Calculated properties

| Crystal | Case | Method | Remark | Result |
|---|---|---|---|---|
| metathesis reaction Pt(CH3)2F4 + Al(CH3)3 → Pt(CH3)3F3 + Al(CH3)2F in the gas phase | - | r2SCAN-D4//ωB97X-D3(BJ) | not checked against measurements | activation enthalpy at 298 K relative to the separated reactants on the singlet surface 13.0 kJ mol⁻¹ |
| the gas-phase abstraction Nb(CH3)3Cl2 + OH → Nb(CH2)(CH3)2Cl2 + H2O | - | PBE0-D3(BJ)//ωB97X-D3(BJ) | the same calculation in ωB97M-V missed its lab check on activation energies | activation enthalpy at 298 K relative to the separated reactants on the doublet surface -18.5 kJ mol⁻¹ |
| metathesis reaction BBr3 + SiH2I2 → BBr2I + SiH2BrI in the gas phase | - | ωB97M-V//ωB97X-D3(BJ) | not checked against measurements | activation enthalpy at 298 K relative to the separated reactants on the singlet surface 111.3 kJ mol⁻¹ |
| gas-phase reaction SiH2ClF + HF → SiH2F2 + HCl | - | CCSD(T)//ωB97X-D3(BJ) | the same calculation in ωB97M-V missed its lab check on activation energies | activation enthalpy at 298 K relative to the separated reactants on the singlet surface 99.4 kJ mol⁻¹ |
| gas-phase reaction of copper N,N'-dimethylacetamidinate, Cu(Me-amd), with atomic hydrogen to form Cu(CH3NC(CH2)NCH3) and H2 | Me-amd: N,N'-dimethylacetamidinate | r2SCAN-D4//ωB97X-D3(BJ) | the same calculation in ωB97M-V missed its lab check on activation energies | activation enthalpy at 298 K relative to the separated reactants on the doublet surface -1.4 kJ mol⁻¹ |
| gas-phase protolysis NbH3Cp2 + HI → NbH2Cp2I + H2 | - | r2SCAN-D4//ωB97X-D3(BJ) | the same calculation in ωB97M-V missed its lab check on activation energies | activation enthalpy at 298 K relative to the separated reactants on the singlet surface 38.2 kJ mol⁻¹ |
| gas-phase reaction GaClF2 + HCl → GaCl2F + HF | - | PBE0-D3(BJ)//ωB97X-D3(BJ) | the same calculation in ωB97M-V missed its lab check on activation energies; the saddle lies below the separated products | activation enthalpy at 298 K relative to the separated reactants on the singlet surface -38.0 kJ mol⁻¹ |
| gas-phase silylation Co(acac)2 + Si2H6 → Co(SiH3)(acac) + SiH3OC(CH3)(CHC(CH3)(O)) | acac: acetylacetonate | PW6B95-D3(BJ)//ωB97X-D3(BJ) | not checked against measurements; the saddle lies below the separated products | ΔH_act at 298 K (quartet PES, separated reactants as zero) 105.2 kJ mol⁻¹ |
| gas-phase reaction Ru(C2H5)Cp(CO)2 + SiH(OSiH3)3 → RuH(C2H5)(CO)2 + Si(OSiH3)3(cyclo[CHCHCHCHCH]) | second reactant: a molecular model of a hydride; surface modeled: silica | PW6B95-D3(BJ)//ωB97X-D3(BJ) | not checked against measurements | activation enthalpy at 298 K relative to the separated reactants on the singlet surface 174.1 kJ mol⁻¹ |
| metathesis reaction In(C2H5)F2 + Zn(C2H5)2 → In(C2H5)2F + Zn(C2H5)F in the gas phase | - | PW6B95-D3(BJ)//ωB97X-D3(BJ) | not checked against measurements; the saddle lies below the separated products | activation enthalpy at 298 K relative to the separated reactants on the singlet surface -52.4 kJ mol⁻¹ |
| gas-phase reaction Nb(CH3)3Cl2 + HCOOH → Nb(HCOO)(CH3)2Cl2 + CH4 | - | r2SCAN-D4//ωB97X-D3(BJ) | the same calculation in ωB97M-V missed its lab check on activation energies | activation enthalpy at 298 K relative to the separated reactants on the singlet surface -3.2 kJ mol⁻¹ |
| gas-phase reaction Zr(CH3O)2Cl2 + CH3OH → Zr(CH3O)3Cl + HCl | - | r2SCAN-D4//ωB97X-D3(BJ) | the same calculation in ωB97M-V missed its lab check on activation energies; the saddle lies below the separated products | activation enthalpy at 298 K relative to the separated reactants on the singlet surface 1.4 kJ mol⁻¹ |
| gas-phase reaction of Mo(C6H6)(CO)2 with SiH2Cl2 giving the oxidative-addition product Mo(SiH2Cl)(C6H6)Cl(CO)2 | - | ωB97M-V//ωB97X-D3(BJ) | this method missed its lab check on activation energies; part of the path wasn't followed, so the barrier may be higher | activation enthalpy at 298 K relative to the separated reactants on the singlet surface -50.6 kJ mol⁻¹ |
| AlH(CH3)2 + (CH3)3CNH2 → Al((CH3)3CNH)(CH3)2 + H2 (protonolysis, gas phase) | - | PBE0-D3(BJ)//ωB97X-D3(BJ) | the same calculation in ωB97M-V missed its lab check on activation energies | activation enthalpy at 298 K relative to the separated reactants on the singlet surface -12.2 kJ mol⁻¹ |
| protonolysis of SiF(CH3)2(N(CH3)2) by HF in the gas phase, yielding SiF2(CH3)(N(CH3)2) and CH4 | - | r2SCAN-D4//ωB97X-D3(BJ) | the same calculation in ωB97M-V missed its lab check on activation energies | activation enthalpy at 298 K relative to the separated reactants on the singlet surface 97.6 kJ mol⁻¹ |
| the gas-phase protolysis In(CH3)3 + CH3C(O)OH → In(CH3C(O)O)(CH3)2 + CH4 | - | CCSD(T)//ωB97X-D3(BJ) | the same calculation in ωB97M-V missed its lab check on activation energies; its basis overbinds saddles with such heavy atoms, so the barrier is probably too low | activation enthalpy at 298 K relative to the separated reactants on the singlet surface -33.9 kJ mol⁻¹ |
| the gas-phase protolysis SiH2I2 + H2O2 → SiH2IOOH + HI | - | PW6B95-D3(BJ)//ωB97X-D3(BJ) | the same calculation in ωB97M-V missed its lab check on activation energies; part of the path wasn't followed, so the barrier may be higher | activation enthalpy at 298 K relative to the separated reactants on the singlet surface 53.5 kJ mol⁻¹ |
| the gas-phase ligand exchange WH3Br2 + SiH4 → WH4Br + SiH3Br | - | CCSD(T)//ωB97X-D3(BJ) | not checked against measurements; the saddle lies below the separated products; strong spin-orbit coupling is left out; its basis overbinds saddles with such heavy atoms, so the barrier is probably too low | activation enthalpy at 298 K relative to the separated reactants on the doublet surface 58.6 kJ mol⁻¹ |
| addition RuOF4(g) + N2H4(g) → Ru(NH2NH)(OH)F4(g) | - | r2SCAN-D4//ωB97X-D3(BJ) | not checked against measurements | ΔH‡(298 K) relative to separated reactants on the triplet surface -2.3 kJ mol⁻¹ |
| the gas-phase protolysis ReCl5 + (CH3)2NNH2 → Re(CH3N(CH3)NH)Cl4 + HCl | - | ωB97M-V//ωB97X-D3(BJ) | this method missed its lab check on activation energies; strong spin-orbit coupling is left out | ΔH‡(298 K) relative to separated reactants on the triplet surface -69.1 kJ mol⁻¹ |
| homogeneous gas reaction Ti(CH3)Cl3 + SiH3 → Ti(CH3)Cl2 + SiH3Cl (abstraction route) | - | r2SCAN-D4//ωB97X-D3(BJ) | the same calculation in ωB97M-V missed its lab check on activation energies | activation enthalpy at 298 K relative to the separated reactants on the doublet surface -8.7 kJ mol⁻¹ |
| gas-phase reaction MoH2Cp2 + SiCl(OSiH3)3 → MoHCp2Cl + SiH(OSiH3)3 | second reactant: a molecular model of a chloride; surface modeled: silica | r2SCAN-D4//ωB97X-D3(BJ) | not checked against measurements | activation enthalpy at 298 K relative to the separated reactants on the singlet surface 138.5 kJ mol⁻¹ |
| gas-phase ligand exchange Cu(dmap)2 + AlCl3 → Cu(dmap)Cl + Al(dmap)Cl2 | dmap: 1-dimethylamino-2-propoxide | ωB97M-V//ωB97X-D3(BJ) | not checked against measurements | activation enthalpy at 298 K relative to the separated reactants on the doublet surface -119.0 kJ mol⁻¹ |
| gas-phase ligand exchange Ru(Me-amd)2(CO)2 + SiH2I2 → Ru(Me-amd)I(CO)2 + SiH2IN(C(CH3)(NCH3))(CH3) | Me-amd: N,N'-dimethylacetamidinate | ωB97M-V//ωB97X-D3(BJ) | not checked against measurements; the saddle lies below the separated products | activation enthalpy at 298 K relative to the separated reactants on the singlet surface -19.4 kJ mol⁻¹ |